Computed values

We ran HSE on the (10-1) surface of BiIn3S6 (P21/m) (ending in S over In and S, from the bulk band edges) and found that its VBM depth below vacuum is 6.5 eV.
When the (101̄16) ordered ZnSe₀.₂₅S₀.₇₅ surface (#160) (top layer Zn₄SeS₃, then Zn₄SeS₃, from the bulk band edges) is calculated with HSE, the VBM depth below vacuum is 6.3 eV.
When the (011) Rb₃NpO₄(OH)₂·H₂O surface (#14) (top layer RbO, then a half layer of H and H, from the bulk band edges) is calculated with r²SCAN, the VBM depth below vacuum is 4.9 eV.
We ran HSE on the (010) CaSn₂O₃ surface (#62) (top layer Sn, then O, from the bulk band edges) and found that its VBM depth below vacuum is 5.2 eV.
We ran HSE on the (0001) surface of PtSe2 (R-3m) (ending in Se over Pt, Se and Se, from the bulk band edges) and found that its VBM depth below vacuum is 5.1 eV.
We ran r²SCAN on the (10-10) surface of Ba4Ta2O9 (P63/m) (ending in 2 Ba (out of Ba2Ta2) over 2 O, O, O, 2 Ta (out of Ba2Ta2) and 2 O, from the bulk band edges) and found that its VBM depth below vacuum is 4.1 eV.
When the (001) BiSb₃S₆ surface (#11) (top layer S, then S and Sb, from the bulk band edges) is calculated with r2SCAN+rVV10, the VBM depth below vacuum is 6.1 eV.
We ran r²SCAN on the (101) surface of SrCu2(SeO3)2Cl2 (P21) (ending in Cl over CuCl, SeO and SrO, from the bulk band edges) and found that its VBM depth below vacuum is 7.2 eV.
When the (010) Tl₂AlF₅ surface (#63) (top layer a half layer of Tl, then F, from the bulk band edges) is calculated with r²SCAN, the VBM depth below vacuum is 6.5 eV.
We ran r²SCAN on the (101̄) double perovskite Sr₂CaTeO₆ surface (top layer O, then O, from the bulk band edges) and found that its VBM depth below vacuum is 6.3 eV.
When the (001) Sr₃Ta₂O₈ surface (#15) (top layer a half layer of Sr, then O, O, Ta, O, O, Sr, O, O, Ta, O, O, 2 Sr and O, from the bulk band edges) is calculated with r²SCAN, the VBM depth below vacuum is 6.1 eV.
We ran HSE on the (11-20) surface of wurtzite GaAs (P63mc) (ending in GaAs over GaAs, from the bulk band edges) and found that its VBM depth below vacuum is 5.1 eV. Measurements on GaAs (F-43m) find an ionisation energy of 5.4 eV.
We ran r²SCAN on the (130) BaZrGeO₅ surface (#15) (top layer 2 O, then O, from the bulk band edges) and found that its VBM depth below vacuum is 6.7 eV.
When the (010) surface of Ge2SiS4 (P21/c) (ending in S over 2 S, from the bulk band edges) is calculated with HSE, the VBM depth below vacuum is 6.5 eV.
When the (011̄2) Ba₄HfO₆ surface (#167) (top layer a half layer of Ba, then O, from the bulk band edges) is calculated with HSE, the VBM depth below vacuum is 3.1 eV.
When the (101̄1) Ba₄Cr₂US₉ surface (#150) (top layer BaS, then Cr, from the bulk band edges) is calculated with r2SCAN+rVV10, the VBM depth below vacuum is 4.5 eV.
We ran HSE on the (011) SrAl₂SiO₃N₂ surface (#19) (top layer O, then SrO, from the bulk band edges) and found that its VBM depth below vacuum is 6.3 eV.
When the (10-1) surface of Y2Bi2O7 (P21) (ending in O over Bi, from the bulk band edges) is calculated with HSE, the VBM depth below vacuum is 5.7 eV.
We ran HSE on the (101̄0) surface of GdScO₃ (gadolinium scandium oxide) (#194) (top layer ScO₂, then Gd₂O₂, from the bulk band edges) and found that its VBM depth below vacuum is 6.5 eV.
When the (110) surface of Sr5TeSe4 (I4/m) (ending in SrTe over SrSe, from the bulk band edges) is calculated with HSE, the VBM depth below vacuum is 5.5 eV.
We ran r²SCAN on the (001) Ca₃Ti₂O₇ surface (#139) (top layer CaO, then TiO₂, from the bulk band edges) and found that its VBM depth below vacuum is 4.7 eV.
When the (100) surface of baddeleyite-type NbON (P21/c) (ending in O over Nb, from the bulk band edges) is calculated with r²SCAN, the VBM depth below vacuum is 7.2 eV.
We ran HSE on the (011̄2) dolomite-type MnSn(BO₃)₂ surface (top layer a half layer of O, then a half layer of B₂O₂, a half layer of O and MnSn, from the bulk band edges) and found that its VBM depth below vacuum is 7.8 eV.
We ran HSE on the (010) K₃DyAs₂S₈ surface (#15) (top layer K (out of KS₂), then a half layer of K, 2 S (out of KS₂) and 2 As, from the bulk band edges) (remark: 4f levels left out) and found that its VBM depth below vacuum is 5.1 eV.